Task: estimate the r2SCAN+rVV10 result for the reaction Sb(CH3)3(g) → Sb(CH3)2* + CH3* (dissociative adsorption; Sb(CH3)2 goes to the Sb atom and CH3 to the In atom) at two bonded surface atoms (bare In and bare Sb) on clean (110) surface of InSb (1.80 nm² slab cell).
Answer: length of the new Sb-Sb bond in the product 2.84 Å and length of the new C-In bond in the product 2.18 Å

Q: What does transition-state theory on HSE06-D3(BJ) on r2SCAN+rVV10 geometries give for one H2 molecule on free-standing graphene with a four-atom hole (one C and its three neighbours) (remark: not checked against measurements; rough, by a factor of ten or more; no tunnelling)?
A: The log10 of the rate of crossing the barrier through the sheet in s⁻¹ (per opening, from the gas at 1 bar, 25 °C) is -13.9 and the log10 of the rate of crossing the barrier through the sheet in s⁻¹ (per opening, from the gas at 1 bar, 400 °C) is -2.5.

Q: What does HISS give for a N3≡Ga• dangling bond near the Al$_2$O$_3$/Al$_{0.25}$Ga$_{0.75}$N(0001) interface (0.9 Å into the Al0.25Ga0.75N from interface 1, the Ga face, (0001), of Al0.25Ga0.75N against Al2O3, total charge 0, reaction: among the atoms of Ga-F + H2O, a step that breaks Ga-F, O-Al, Al-F and O-H and forms O-H, Al-O and Al-F) (remark: one path at one site in one model; a more direct path may be much lower; not checked against measurements)?
A: The reverse barrier is 1.11 eV.

Q: What does DFT (PBEsol) give for the band of the symmetric Co-Mo stretch of Mo bonded to Cl, four Co and two O (mixed with the motion of the slab's own bonds; one mode per cell) at the reacting site after the step MoO2Cl2 → MoO2Cl* + Cl* on pristine Co(0001) slab (lateral cell size 0.8 nm²) (remark: such values missed their lab check in r2SCAN+rVV10; the product may have lower forms; less sure, as it couples to atoms that were held)?
A: The harmonic wavenumber is 315 cm-1.

Q: What does transition-state theory with Eckart tunneling on CCSD(T)//ωB97X-D3(BJ) give for the gas-phase reaction of ZrCl$_4$ with HN(CH$_3$)$_2$ to form Zr(N(CH$_3$)$_2$)Cl$_3$ by proton transfer and HCl elimination (remark: the same calculation in ωB97M-V missed its lab check on rates; its basis overbinds saddles with such heavy atoms, so the barrier is probably too low)?
A: The log10 of the rate constant in cm³ molecule⁻¹ s⁻¹ (100 °C, high-pressure limit) is -21.0, the log10 of the rate constant in cm³ molecule⁻¹ s⁻¹ (200 °C, high-pressure limit) is -19.4, the log10 of the rate constant in cm³ molecule⁻¹ s⁻¹ (300 °C, high-pressure limit) is -18.4 and the log10 of the rate constant in cm³ molecule⁻¹ s⁻¹ (400 °C, high-pressure limit) is -17.6.

Task: estimate the r2SCAN+rVV10 result for HfCp(NMe2)3 adsorbed on α-cristobalite SiO2(101) with 4.9 F per nm² (molecular adsorption, coverage 0.61 nm⁻²).
Answer: deformation energy of the surface 0.01 eV, deformation energy of the adsorbate 0.02 eV, interaction energy of the deformed adsorbate and surface -0.67 eV and nonlocal dispersion term of the adsorption energy -0.49 eV

Task: estimate the PBE0-D3(BJ) on r2SCAN+rVV10 geometries result for the reaction S-S + H2 → S-H + H-S of one molecule with one S-S bond in GeS$_2$ with an amorphous structure (at one 2.06 Å bond picked for a low transition state, for a low product and as typical, with the attacked S bonded to 1 S and 1 Ge, and the leaving S to 1 S and 1 Ge at an angle of 101° to the bond) (remark: barely checked against measurements; a learned potential made the glass; other bonds change too; probably about 0.2 eV too low, to judge by coupled cluster on molecules).
Answer: transition-state energy (relative to the free gas and the empty glass) 2.09 eV and activation barrier (from the molecule's lowest state beside the bond) 2.24 eV

Q: What does HSE06-D3(BJ)//r2SCAN+rVV10 give for the ligand transfer F* + SiFCl3 → Cl* + SiF2Cl2, which hands Cl to a top Zn atom (originally bonded to 4 F and 1 O) on fluorine-passivated wurtzite ZnO(10-10) with 11.9 fluorine atoms per nm² (lateral cell area of 1.34 nm²) (remark: not checked against measurements; the surface is metastable, as it has a lower form)?
A: The adsorption energy before reaction (negative if bound) is -0.55 eV, the reaction energy (from the separated reactants to the separated products) is -1.10 eV, the reaction energy (from the separated reactants to the adsorbed products, before desorption) is -1.59 eV and the desorption energy of the gaseous product is 0.48 eV.

Task: estimate the HSE06 on r2SCAN+rVV10 geometries result for monoclinic (P21/c) Hf0.5Zr0.5O2 with uncompensated vacancies on 1.56% of the O sites (clamped to the polar phase's (111) plane at -2% biaxial strain, in its own lowest orientation, one quasi-random Hf16Zr16O63 cell) (remark: not checked against measurements; the monoclinic phase is strongly distorted).
Answer: highest filled level relative to the polar Pca21 film's (aligned at the anions) 0.05 eV and lowest empty level relative to the polar Pca21 film's (aligned at the anions) 0.08 eV

Task: estimate the DD-r2SCAN result for the complex formed by Ti incorporated on the Ga sublattice and a H interstitial (Ti$_{\mathrm{Ga}}$–H$_{\mathrm{i}}$) in monoclinic gallium oxide (Ga site with O coordination number 6 and average bond distance 2.00 Å, supercell moment 0 μB for charge +2, 1 μB for charge +1, metastable atomic arrangement for charge +1) (remark: the pair isn't bound at some charges; such values missed their lab check).
Answer: relaxation energy (charge +2, from the geometry of charge +1) 1.13 eV, Huang Rhys factor (charge +2, from the geometry of charge +1) 19, effective phonon energy (charge +2, along the +2/+1 configuration coordinate) 56 meV, relaxation energy (charge +1, from the geometry of charge +2) 1.16 eV, Huang Rhys factor (charge +1, from the geometry of charge +2) 20 and effective phonon energy (charge +1, along the +2/+1 configuration coordinate) 53 meV

Task: estimate the r2SCAN meta-GGA result for an In atom (bonded to 5 O; 3.39 Å from the defect) at an O vacancy holding one H (charge +1; as H on metal; the missing O was bonded to 1 In and 2 Ga; nearest metals Ga at 1.6 Å, In at 2.2 Å, Ga at 2.8 Å, In at 3.4 Å and Ga at 3.6 Å) in indium gallium oxide (amorphous, 1 In per 1 Ga) (remark: not checked against measurements; a learned potential made the glass; includes a lasting rearrangement of the glass; without the cell's charged background, about 0.2 eV higher per unit of positive charge; with the core hole its sign may differ).
Answer: initial-state In 1s binding-energy shift (relative to its element's mean in the defect-free film) -0.04 eV and initial-state In 1s binding-energy shift (relative to the same atom without the defect) 0.02 eV

Q: What does optB88-vdW//rev-vdW-DF2 give for SiH$_3$Cl_ad on the NiSi(111) facet terminated by both Ni and Si in the presence of 7.8 preadsorbed nickel atoms per nm² (simulation cell of 1.16 nm² in the surface plane) (remark: the same calculation in rev-vdW-DF2 missed its lab check on clean surfaces; an adsorbed state may be short-lived; it may split as it lands; it binds differently on the clean surface)?
A: The change in adsorption energy from the clean surface (positive if weaker) is -0.92 eV.

Q: What does r2SCAN meta-GGA give for Ag (Fm-3m) (in shear on (001) along [110], other stresses relaxed)?
A: The stiffness of the softest long-wavelength acoustic wave (at 10.5% shear strain) is 2.1 GPa.

Q: What does ωB97M-V/SMD//B3LYP-D4 give for Si–Si cleavage through H$_3$PO$_4$-assisted water attack on Si(OH)$_3$-SiH$_3$ (a molecular model of silicon) in aqueous solution (extra explicit waters: 3, etchant: 1 M, mechanism: associative) (remark: this method missed its lab check)?
A: The electronic energy of the intermediate relative to the separated reactants (adduct) is 0.3 kJ/mol.

Task: estimate the r2SCAN+rVV10 result for the etch reaction TiO2(s) + 4 Htfac(g) → Ti(tfac)4(g) + 2 H2O(g) (tfac = trifluoroacetylacetonate) of solid TiO$_2$ (I41/amd).
Answer: overall reaction energy per atom removed 0.38 eV

Q: What does LAK on r2SCAN geometries give for an In atom (bonded to 6 O; to 5 O without the defect; 2.89 Å from the defect) at interstitial H (charge -1; as a hydroxyl; nearest metals Ga at 2.3 Å, In at 2.8 Å, In at 2.8 Å, In at 2.9 Å and Ga at 2.9 Å) in amorphous In-Ga-Zn oxide (In:Ga:Zn = 2:3:1) (remark: such values missed their lab check, which had only other elements; a learned potential made the glass; metals trap two of the electrons, and in HSE06 such forms are almost never as stable as charge +1; includes a lasting rearrangement of the glass)?
A: The quadrupole coupling C_Q of ¹¹⁵In is 277 MHz.

Q: What does rev-vdW-DF2 give for the band of the symmetric Si-C stretch of CH3 bonded to Si (one mode per cell) at the reacting site after the step SiMe3Cl → SiMe3* + Cl* on bare (-111) surface of monoclinic HfO$_2$ (lateral cell size 1.3 nm²) (remark: such values missed their lab check in r2SCAN+rVV10; the product may have lower forms)?
A: The harmonic wavenumber is 602 cm-1.

Q: What does r2SCAN meta-GGA give for V_As + F near the Al$_2$O$_3$/In$_{0.5}$Ga$_{0.5}$As(001) interface with cation termination (2.0 Å into In$_{0.5}$Ga$_{0.5}$As from interface 1 (cation-terminated top (001) face of In$_{0.5}$Ga$_{0.5}$As, in contact with Al$_2$O$_3$)) (remark: one site in one model; not checked against measurements)?
A: The binding energy (positive if bound) relative to a free F atom (charge +2 before and after) is 5.65 eV.

Task: estimate the harmonic transition-state theory on optB88-vdW//rev-vdW-DF2 result for the reaction Si3H8* → SiH3SiH2* + SiH3* on Ni-terminated δ-Ni2Si(100) (axes b < a < c) precovered with 2.9 CH2CHCH2 per nm² (1.05 nm² cell) (remark: the same calculation in rev-vdW-DF2 missed its lab check on clean surfaces' barriers; the layer rearranges into a higher form than its reference, and a lower one may exist).
Answer: log10 of the reaction probability per collision from the gas (300 °C, if the layer doesn't block it) 0.0

Task: estimate the DFT (PBEsol) result for Al$_3$Sc (scandium trialuminide) (Pm-3m, No. 221) (L12 structure, tension along [111] at a constant pressure of 8 GPa, other stresses relaxed, stress and strain taken relative to the hydrostatic state).
Answer: true tensile stress (at 15% tensile strain) 22.1 GPa, true tensile stress (at 17.5% tensile strain) 23.3 GPa, true tensile stress (at 20% tensile strain) 24.0 GPa, true tensile stress (at 22.5% tensile strain) 24.3 GPa, true tensile stress (at 25% tensile strain) 24.6 GPa and true tensile stress (at 27.5% tensile strain) 24.9 GPa

Task: estimate the r2SCAN+rVV10 result for a surface Mo atom (bonded to O and 10 Mo, and to 2 O of the adsorbate; 1.0 Å below the adsorbate-free surface's top heavy atom) beside reacted 2,2,6,6-tetramethyl-3,5-heptanedione (enol) (split into C11H19O2 (on Mo) and H (on O)) on p(2×1)-O/Mo(110) (0.5 ML, threefold hollow) (coverage 0.55 × 10¹⁴ cm⁻²) (remark: other products may be lower).
Answer: bond length Mo-O 2.11 Å, shortest bond length Mo-Mo 2.65 Å, longest bond length Mo-Mo 3.23 Å, shortest bond length Mo-O (to the adsorbate) 2.19 Å and longest bond length Mo-O (to the adsorbate) 2.22 Å

Task: estimate the rev-vdW-DF2//r2SCAN+rVV10 result for the reaction SiCl2(g) + H* → SiHCl2* (insertion in a surface bond) at a surface Si atom on 2 × 1 H-covered (001) surface of cubic 3C-SiC (1.52 nm² slab cell) (remark: not checked against measurements).
Answer: activation barrier (from the adsorbed state) 0.66 eV, transition-state energy (relative to the separated reactants) 0.27 eV, reverse barrier 1.70 eV and overall barrier (largest rise from any state to a later one) 0.66 eV

Task: estimate the HSE06 on r2SCAN geometries result for an In atom (bonded to 5 O; to 6 O without the defect; 2.25 Å from the defect) at an O vacancy (charge 0; the missing O was bonded to 1 In, 1 Ga and 1 Zn; nearest metals Ga at 1.7 Å, Zn at 1.7 Å, In at 2.2 Å, In at 3.0 Å and Zn at 3.3 Å) in amorphous In-Ga-Zn oxide (In:Ga:Zn = 2:1:3) (remark: such values missed their lab check, which had only other elements; a learned potential made the glass).
Answer: quadrupole coupling C_Q of ¹¹⁵In 197 MHz

Q: What does RPBE + harmonic transition-state theory on rescaled r2SCAN geometries and vibrations give for diffusion of interstitial O in TaB$_2$ (tantalum diboride) (P6/mmm, No. 191) (direction of maximum diffusivity, lying in (001), in 1 bar H$_2$O + 1 bar H$_2$, extrapolated from the dilute limit ignoring compound formation) (remark: not checked against measurements; the real crystal is probably full of vacancies, unlike this ideal one; a lower path may have been missed)?
A: The log10 of the permeability in atoms/(m s) (100 °C) is -46.7, the log10 of the permeability in atoms/(m s) (400 °C) is -17.0 and the log10 of the permeability in atoms/(m s) (800 °C) is -3.1.

Q: What does r2SCAN meta-GGA give for an O vacancy holding one H (charge 0; as H on metal; the missing O was bonded to 2 In and 2 Zn; nearest metals In at 1.7 Å, In at 2.1 Å, Zn at 2.5 Å, Zn at 2.7 Å and Zn at 2.9 Å) in amorphous InGaZnO_x (In/Ga/Zn molar ratio 5/1/6) (remark: not checked against measurements; a learned potential made the glass; it may ionize in a larger cell; this form is never the stable one in HSE06)?
A: The standard deviation of the whole ESR pattern from In, Ga and H hyperfine splittings is 444.2 mT, the standard deviation of the whole ESR pattern from In, Ga and H hyperfine splittings (without the nucleus that adds most) is 41.1 mT and the participation ratio of the spin (as a share of a cell of about 160 atoms) is 0.043.

Q: What does a mean-field microkinetic model on r2SCAN+rVV10//rev-vdW-DF2 (worse than guessing on published processes) give for thermal ALD of Ir on Ir(111) using sequential pulses of CpIr(cod), O$_2$ and NH$_3$ (doses: 10 Pa for 2 s then 100 Pa for 10 s then 100 Pa for 10 s, with 5 s purges, cod: 1,5-cyclooctadiene) (remark: this model missed its lab check; the model has no sink for the precursor's carbon, so any that stays limits growth)?
A: The lowest temperature of the ALD window (scanned from 50 to 400 °C) is 325 °C.

Task: estimate the r2SCAN-D4/SMD//B3LYP-D4 with no outer waters result for the aqueous equilibrium [RhCl2(H2O)4]⁺ + Cl⁻ ⇌ [RhCl3(H2O)3] + H2O (remark: the same calculation in ωB97M-V/SMD missed its lab check; the method's mean absolute error on like measurements is 10.1 log units).
Answer: log10 of the binding constant at 25 °C 11.2

Q: What does r2SCAN molecular dynamics give for one impact of a neutral 25 eV Ar atom on H-saturated (2×1) dimer surface of Si(100), one H per dimer atom, after 6.8 nm⁻² of H→F exchange (vertical incidence, aimed 0.1 Å from the highest Si, line passing 0.59 Å from an F at z = +1.5 Å and 0.10 Å from an Si at z = 0 (z up from the top), slab 0 K, depth below the host's top atom, negative above) (remark: one trajectory, not a mean)?
A: The gain in potential energy (at 42.3 fs) is 5.19 eV, the gain in potential energy (at 61.7 fs) is 8.53 eV, the gain in potential energy (at 101.8 fs) is 12.46 eV, the gain in potential energy (at 141.9 fs) is 16.72 eV, the gain in potential energy (at 210.9 fs) is 14.54 eV and the gain in potential energy (at 243.9 fs) is 13.43 eV.

Q: What does rev-vdW-DF2 give for the decomposition of adsorbed SiF$_2$I to adsorbed SiF$_2$ and adsorbed I on silicon-terminated HfSi(210) (indexed with b < c < a) (remark: this method missed its lab check)?
A: The activation barrier from the adsorbed reactant is 0.08 eV.

Q: What does rev-vdW-DF2 give for the transition state for diffusion of H into the Al/Ru-terminated RuAl(110) surface (1.3 H atoms/nm², between its most stable site on the surface and that up to 2.15 Å deep)?
A: The largest displacement of a host atom is 0.30 Å and the strain energy of the host lattice is 0.33 eV.

Task: estimate the harmonic transition-state theory on RPBE//rev-vdW-DF2 result for H loss from SiH$_2$Cl$_2$* to give SiHCl$_2$* and H* on the Si-terminated (10-12) facet of NbSi$_2$ already carrying 6.5 Br adatoms per nm² (simulation cell of 1.53 nm² in the surface plane) (remark: the surface itself rearranges; an adsorbed state may be short-lived; the layer rearranges into a higher form than its reference, and a lower one may exist; the reactant is unbound in this method, so this means little).
Answer: log10 of the forward rate constant in s⁻¹ (200 °C) -8.5, log10 of the forward rate constant in s⁻¹ (300 °C) -5.0 and log10 of the forward rate constant in s⁻¹ (400 °C) -2.6

Q: What does HSE06 ΔSCF on r2SCAN+rVV10 geometries give for an F atom (bonded to B) of intact adsorbed BF3 on clean (10-10)-oriented AlN surface (coverage 1.08 × 10¹⁴ cm⁻²) (remark: its lab check passed, but had no case like this; at best metastable, as a reacted form is lower; a bond of the surface opens)?
A: The core-level F 1s binding energy (from the vacuum level of the adsorbate-free surface, calibrated to one measured line) is 690.94 eV.